clean Ta(110), ordered monolayer of the carboxylic acid C8H8O2 (R-COOH → RCOO* + ½ H2, R = benzyl), areal density 5.21 nm⁻², 2-molecule supercell by rev-vdW-DF2 (remark: this kind of calculation missed its lab check; a carboxylate has bent over, and binds through its carbon too) → height of the monolayer's topmost atom above that of the uncoated surface, excluding hydrogen atoms 7.1 Å
bare Rh(111), ordered monolayer of the phosphonic acid C6H6F9O3P (R-PO(OH)2 → RPO3H* + ½ H2, R = 1H,1H,2H,2H-perfluorohexyl), 3.22 molecules per nm², 2 per cell by rev-vdW-DF2 (remark: this kind of calculation missed its lab check) → height of the monolayer's topmost atom above that of the uncoated surface, excluding hydrogen atoms 10.1 Å